{"compound": "OH-terminated amorphous SiO₂ (4.1 OH nm⁻²)", "system": "band of the bend of OH bonded to Si (mixed with the Si-O stretch of OH bonded to Si; the 3rd highest in wavenumber of 4 such; 2 modes per cell), 1.5 nm² cell", "method": "GGA-PBEsol", "remark": "such values missed their lab check in r2SCAN+rVV10; one small patch, and a learned potential made the glass", "harmonic wavenumber (intensity-weighted mean) [cm-1]": 983}
{"compound": "H-passivated Si(100)-2×1 surface made up of H–Si–Si–H dimers", "system": "band of the C-C stretch of CH3 bonded to C (mixed with the rock of CH3 bonded to N; rock of CH3 bonded to C; one mode per cell) at the reacting site after the step Si-H* + Hf(NEtMe)4 → Si-NEtMe* + HfH(NEtMe)3, 1.2 nm² cell", "method": "rev-vdW-DF2", "remark": "the product may have lower forms", "harmonic wavenumber [cm-1]": 892}